DFT results

With r²SCAN-D4//ωB97X-D3(BJ), we obtain for the gas-phase dissociation ZnEt(NCO) → ZnEt + NCO (remark: not checked against measurements) a bond dissociation energy D_0 of 4.40 eV. Calculations on gas-phase BH3(PH3) fragmentation yielding BH3 and PH3 with ωB97M-V//ωB97X-D3(BJ) (remark: not checked against measurements) yield a bond dissociation energy D_0 of 0.90 eV. Calculations on the gas-phase dissociation Hf(NMe2)(OH)2 → Hf(OH)2 + NMe2 with B2GP-PLYP-D3(BJ)//ωB97X-D3(BJ) (remark: not checked against measurements) yield a bond dissociation energy D_0 of 3.84 eV. Calculations on the gas-phase dissociation NMe3 → NMe2 + CH3 (parent molecule: trimethylamine) with B2GP-PLYP-D3(BJ)//ωB97X-D3(BJ) (remark: not checked against measurements) yield a bond dissociation energy D_0 of 3.20 eV. Calculations on the dissociation of MoF3(NH2) into MoF2(NH2) and F in the gas phase with PBE0-D3(BJ)//ωB97X-D3(BJ) (remark: not checked against measurements) yield a bond dissociation energy D_0 of 4.49 eV. Calculations on the gas-phase dissociation Sn(OH)(dmap) → Sn(OH) + dmap (dmap: 1-dimethylamino-2-propoxo) with r²SCAN-D4//ωB97X-D3(BJ) (remark: not checked against measurements) yield a bond dissociation energy D_0 of 3.87 eV. With CCSD(T)//ωB97X-D3(BJ), we obtain for gas-phase SnH2(AsH3) fragmentation yielding SnH2 and AsH3 (remark: not checked against measurements) a bond dissociation energy D_0 of 0.47 eV. Calculations on the gas-phase dissociation Co(SiH3)(CO) → Co(CO) + SiH3 with ωB97M-V//ωB97X-D3(BJ) (remark: not checked against measurements; spin-contaminated) yield a bond dissociation energy D_0 of 2.80 eV.